DFT results

| Compound | Symmetry | System | experiment | Method | Remark | Result |
|---|---|---|---|---|---|---|
| zinc-blende GeSi | F-43m | biaxially strained by -0.5% in the (001) plane | - | WC | - | direction-averaged hole mass m$_{h}$ (harmonic mean) 0.148 m_e |
| RbN3 | R-3m | - | - | PBEsol | doubtful | direction-averaged hole mass m$_{h}$ (harmonic mean) 2.164 m_e |
| La$_{2}$O$_{2}$Te | I4/mmm | +4.5% biaxial strain parallel to (001), zero out-of-plane strain | - | PBE | - | direction-averaged hole mass m$_{h}$ (harmonic mean) 0.568 m_e |
| Al$_{3}$GaN$_{4}$ | I-42m | -4.5% biaxial strain parallel to (100), zero out-of-plane strain | - | PBEsol | doubtful | direction-averaged hole mass m$_{h}$ (harmonic mean) 0.678 m_e |
| delafossite CuO$_{2}$Rh | - | - | - | r²SCAN | - | direction-averaged hole mass m$_{h}$ (harmonic mean) 2.209 m_e |
| cuprite Cu$_{2}$O | - | biaxially strained by +0.5% in the (001) plane | unstrained Cu2O (Pn-3m): hole mass = 0.56 m_e | PBE+D3 | - | direction-averaged hole mass m$_{h}$ (harmonic mean) 0.331 m_e |
| CaPb$_{3}$Te$_{4}$ | Pm-3m | - | - | PBEsol | - | direction-averaged hole mass m$_{h}$ (harmonic mean) 0.110 m_e; Voigt–Reuss–Hill shear modulus 24.48 GPa; Hill-averaged Young's modulus 61.98 GPa; maximum zone-centre vibrational frequency of the computational cell 147.8 cm⁻¹; isotropic Poisson ratio (VRH) 0.266; longitudinal wave speed c$_{L}$ in a polycrystal 3.230 km s⁻¹ |
| BN | F-43m | biaxially strained by +3% in the (110) plane | - | PBE | - | direction-averaged hole mass m$_{h}$ (harmonic mean) 0.548 m_e |